{"formula": "NbP", "sg": "Fm-3m", "xc": "PW91", "formation energy from the elements [eV atom⁻¹]": -0.66}
{"formula": "Co6NbTi", "sg": "P4/mmm, no. 123", "xc": "LAK", "remark": "doubtful: it includes the strain energy of another functional's geometry", "formation energy from the elements [eV atom⁻¹]": 0.24}
{"formula": "In4O8Si", "sg": "C2/m, no. 12", "xc": "DFT (PBEsol)", "formation energy from the elements [eV atom⁻¹]": -1.77}
{"formula": "Hg3STe2", "sg": "P-3m1, no. 164", "xc": "r2SCAN meta-GGA", "remark": "doubtful", "formation energy from the elements [eV atom⁻¹]": -0.02}